First-principles data

formula, space group, system, method, remark, result
"a C dangling bond (backed by three Si, a C adatom over a second-layer C) with N in place of the C near the interface of SiO2 on the polar faces of 4H-SiC", -, "0.4 Å into the amorphous SiO2 from interface 1, the Si face, (0001), of 4H-SiC against SiO2", DFT-r2SCAN, one site in one model; includes a wider rearrangement of the stack; the same calculation in HSE06 missed its lab check, E(+1/0) − EV in terms of the 4H-SiC valence band edge 0.84 eV; E(0/-1) − EV in terms of the 4H-SiC valence band edge 1.61 eV
Ru, "P63/mmc, no. 194", "Co substituting for Ru at the basal ⟨a⟩ edge dislocation, 1/3⟨11-20⟩(0001) slip system, line direction ξ = ⟨1-100⟩, 1 defect per 9.3 Å of line length", DFT-PBEsol, the same calculation in r2SCAN missed its lab check in other metals, "defect–dislocation binding energy, positive for attraction 0.74 eV"